Calculated properties

CHOH* → COH* + H* on Mo(111); rev-vdW-DF2 (remark: this method missed its lab check); activation barrier from the adsorbed reactant: 0.35 eV
CH3CNHCH* → CH3CNHC* + H* on Ru(0001); rev-vdW-DF2 (remark: not checked against measurements); reaction energy (each species adsorbed separately): -0.28 eV
amorphous In-Ga-Zn oxide (In:Ga:Zn = 1:2:1), Ga atom (bonded to 4 O; to 5 O without the defect; 2.62 Å from the defect) at an O vacancy holding one H (charge -1; as H on metal; the missing O was bonded to 3 Ga; nearest metals In at 1.6 Å, Zn at 1.7 Å, In at 2.6 Å, Ga at 2.7 Å and Zn at 3.9 Å); DFT (r2SCAN) (remark: such values missed their lab check; a learned potential made the glass; metals trap two of the electrons, and in HSE06 such forms are almost never as stable as charge +1); quadrupole coupling C_Q of ⁷¹Ga: -13.6 MHz; field-gradient asymmetry η: 0.81
nitrogen incorporated in place of oxygen in the amorphous Ga2O3 network, at an O site with original Ga–O bond lengths of 1.82, 1.91 and 1.95 Å; HSE06 (relaxed in HSE06) (remark: a learned potential made the glass; not checked against measurements, and a related check on crystals missed; one site in one model); reaction energy of filling the O vacancy (negative if favourable) (from ½N2, charge 0 when empty and -1 when filled, Fermi level at the conduction band minimum): -0.22 eV; reaction energy of filling the O vacancy (negative if favourable) (from ½N2, charge +2 when empty and -1 when filled, Fermi level at the conduction band minimum): -1.24 eV
V on Ni(110) in pseudomorphic registry; RPBE (remark: the same calculation in r2SCAN+rVV10 missed its lab check on wetting); energy per atom to add monolayer 1 from the unstrained bulk metal (negative if it wets): 0.08 eV; change in surface energy from the first monolayer, against the bulk metal: 0.15 J/m²; binding energy per atom of the first monolayer against free atoms (positive if bound): 4.75 eV; energy per atom to bury the first monolayer under the substrate's top layer: -0.47 eV
an O vacancy in amorphous In-Zn oxide (In:Zn = 1:3), 153-atom sample no. 4; HSE06 + transition-state theory with r2SCAN prefactors (remark: a learned potential made the glass; not checked against measurements); log10 of the defect's diffusivity in cm²/s (at 100 °C, Fermi level at the conduction band minimum, with trapping at charge 0): -18.0; log10 of the defect's diffusivity in cm²/s (at 200 °C, Fermi level at the conduction band minimum, with trapping at charge 0): -14.8; log10 of the defect's diffusivity in cm²/s (at 300 °C, Fermi level at the conduction band minimum, with trapping at charge 0): -12.8; log10 of the defect's diffusivity in cm²/s (at 400 °C, Fermi level at the conduction band minimum, with trapping at charge 0): -11.4
amorphous indium gallium zinc oxide with an atomic ratio of In:Ga:Zn = 1:4:1, O atom (neighbours Ga at 1.86 Å (which has 5 O), Ga at 1.96 Å (5 O), Zn at 2.00 Å (5 O); 2.21 Å from the defect) at an O vacancy holding one H (charge 0; as H on metal; the missing O was bonded to 2 Ga; nearest metals Ga at 1.8 Å, Ga at 2.5 Å, Zn at 2.7 Å, Ga at 2.8 Å and Zn at 3.0 Å); HSE06 on r2SCAN geometries (remark: not checked against measurements; a learned potential made the glass; this form is never the stable one in HSE06); isotropic ¹⁷O hyperfine coupling: -72.0 MHz; principal ¹⁷O hyperfine value (smallest in size): -48.0 MHz; principal ¹⁷O hyperfine value (middle in size): -50.0 MHz; principal ¹⁷O hyperfine value (largest in size): -119 MHz
amorphous BN (sp²-bonded) containing one interstitial Ca atom, E_F halfway between the valence and conduction band edges; PBEsol on r2SCAN geometries (remark: not checked against measurements; the glass is a bond-switching model; no lower charge was tried; the guest binds to a flaw of the glass in some cells); most stable charge state: 0.00 e
BSG dielectric containing four boron atoms per 15 silicon atoms (represented by Si30B8O72), one H2 molecule, site of lowest insertion energy in one supercell, nearest atom of the unperturbed glass 2.86 Å from its center, tightest contact H–O 2.61 Å; r2SCAN+rVV10 (remark: not checked against measurements; the glass is a bond-switching model); solution energy (from the free gas, negative if bound): -0.13 eV; zero-point correction to the solution energy: 0.07 eV
amorphous indium gallium zinc oxide with an atomic ratio of In:Ga:Zn = 3:1:1, Zn atom (bonded to 4 O; 4.00 Å from the defect) at interstitial H (charge -1; as H on metal; nearest metals Zn at 1.7 Å, In at 1.9 Å, Zn at 2.3 Å, In at 2.7 Å and In at 3.3 Å); DFT (r2SCAN) (remark: such values missed their lab check; a learned potential made the glass; usually not the lowest form at this charge; includes a lasting rearrangement of the glass); quadrupole coupling C_Q of ⁶⁷Zn: 13.3 MHz; field-gradient asymmetry η: 0.40
Ge(GeH3)(SiH3)(OH)-GeH3/H2O etch reaction (SiGe cluster model, Ge-Ge bond breaking, aqueous), adduct-free direct route in pure H₂O, 3 explicit waters in addition to the reactants; B3LYP-D4/C-PCM (remark: this method missed its lab check; ωB97M-V's barriers for Ge and SiGe are far above those from measured etch rates); Gibbs energy rise at 25 °C (between the two points that set ωB97M-V's barrier): 150.1 kJ/mol
In2O3 with an amorphous structure, O atom (bonded to 4 In; to 3 In without the defect; 3.28 Å from the defect) at interstitial H (charge -1; as a hydroxyl; nearest metals In at 2.6 Å, In at 2.6 Å, In at 2.8 Å, In at 2.9 Å and In at 3.0 Å); LAK on r2SCAN geometries (remark: such values missed their lab check; a learned potential made the glass; it may ionize in a larger cell; metals trap two of the electrons, and in HSE06 such forms are almost never as stable as charge +1; includes a lasting rearrangement of the glass); quadrupole coupling C_Q of ¹⁷O: 1.84 MHz
the aqueous equilibrium [Co(H2O)6]²⁺ + H2PO2⁻ ⇌ [Co(H2PO2)(H2O)5]⁺ + H2O, ligand, in any protonation state: hypophosphite; ωB97M-V/SMD//B3LYP-D4 with 12 explicit outer waters (remark: this method missed its lab check; the method's mean absolute error on like measurements is 1.8 log units); log10 of the binding constant at 25 °C: 2.8; standard Gibbs energy of reaction at 25 °C: -15.9 kJ/mol
third intermediate in the aqueous cleavage of the Si-N bond of Si(NH2)2(OH)-NHSiH3 (a cluster model of silicon nitride) by water (helped by HF), 3 further explicit waters, etchant at 1 mol/L, associative path; at this point: adduct; ωB97M-V/SMD//B3LYP-D4; Si-N Wiberg bond order (bond to the leaving group): 0.41; intrinsic atomic orbital charge on the central Si: 1.79 e; intrinsic atomic orbital charge on the leaving N: -0.94 e
Ga substituting for Se in free-standing monolayer 2H-WSe2; rev-vdW-DF2 (remark: a lower bound, as the guest's own compounds aren't counted; not checked against measurements); formation energy when neutral (W-rich, with Ga from solid Ga): 2.71 eV; formation energy when neutral (Se-rich, with Ga from solid Ga): 3.46 eV
the gas-phase dissociation InMe2(OtBu)⁺ → InMe2 + OtBu⁺ (rearranged); ωB97M-V//ωB97X-D3(BJ) (remark: not checked against measurements); dissociation energy at 0 K: 1.26 eV